Computed values

Br24 Cs8 Hg1 Pb7 [No. 2], (1 0 0) face
functional: r²SCAN+rVV10
surface energy: 0.2 J/m2

CsNiGe2Te6 [P312]
functional: r²SCAN+rVV10
bulk elastic modulus: 22 GPa

Pd6 Sn9 Zr5 [No. 17]
functional: r2SCAN
shear modulus of elasticity: 52 GPa
Young's modulus: 135 GPa

AgIn2GaTe3Se2 [P1]
functional: r²SCAN+rVV10
density: 5.75 g/cm^3
E_compound − E_competing phases: 26 meV per atom
cohesive energy of the solid: 3.17 eV/atom

Ag2 Hf1 Mg1 O4 [No. 15], (1 1 -1) face
functional: r2SCAN
surface energy: 0.9 J/m2

Co4AsP3 [P21/m]
functional: HSE06
computed bandgap: 0.0 eV

B3 W2 [No. 62]
functional: r2SCAN
density: 13.72 g/cm^3
E_compound − E_competing phases: 16 meV per atom
cohesive energy of the solid: 7.26 eV/atom
DOS(E_F): 0.20 per eV per atom

Nb1 O3 Rb2 [No. 12]
functional: r2SCAN
ΔE_f: -2.3 eV/atom

Hf3 N2 [No. 160]
functional: r2SCAN
ΔE_f: -1.5 eV/atom

Co2 Hf1 Mo1 Si2 [No. 26], (1 0 2) face
functional: RPBE
E_ads(N) from RPBE: -0.93 eV

Cl32 Cs15 I16 Li1 Pd8 [No. 8], (0 1 1) face
functional: r2SCAN
surface energy: 0.1 J/m2

β-La
functional: a learned potential, on slabs that it relaxed and DFT didn't
average surface energy of the equilibrium crystal shape from slabs relaxed with a machine-learned potential rather than DFT: 0.93 J/m2
surface area share of the dominant form in the equilibrium morphology (slabs relaxed by ML potential, not DFT): 39 %
Wulff shape flatness (MLIP-relaxed slabs, no DFT relaxation): 1
equilibrium morphology elongation (slabs optimised with an ML potential, not with DFT): 1
ECS sphericity from MLFF-relaxed slabs without DFT relaxation: 0.95